Calculated properties

| formula | symmetry | case | method | result |
|---|---|---|---|---|
| Mn3WO6 | R-3 | (02-21) slab, terminated by O over Mn2O, from the bulk band edges | r2SCAN+U | ionization potential 5.13 eV |
| Sc3.75As0.25C3 | I-43d | randomly mixed alloy | DFT-r2SCAN | mixing energy -13.7 meV/atom; interaction parameter -0.408 eV per shared site; density 3.98 g/cm³; volume above Vegard's law -0.5 % |
| ordered GeSe1.5S0.5 | Cm | (20-1) slab, terminated by Se over S and, on the other side, terminated by Se over Se and 2 Ge | r2SCAN+rVV10 | mean surface energy 0.13 J/m²; mean tensile surface stress averaged over directions -0.1 N/m |
| SrSn3Sb4 | Pnma | neutral strontium vacancy (V_Sr), Sr-rich chemical potentials | r2SCAN+rVV10 | unrelaxed formation energy 3.81 eV |